Computed values

Task: estimate the PET-OMAD-S (machine-learned potential) result for GaIn2Sb3 [Imm2].
Answer: ΔHf -0.08 eV per atom